Computed values

## S in place of one Si atom 2.3 Å below the Mo/Si-terminated tetragonal MoSi2(110) surface
rev-vdW-DF2 results
height of the sulfur atom over the uppermost atoms of the pristine surface: -2.25 Å
S displacement from the ideal lattice site: 0.06 Å
distance from the sulfur atom to its nearest molybdenum neighbor: 2.38 Å
distance from the sulfur atom to its nearest silicon neighbor: 2.65 Å
Bader charge on S: -0.82 e
largest host-lattice atomic displacement u_max: 0.16 Å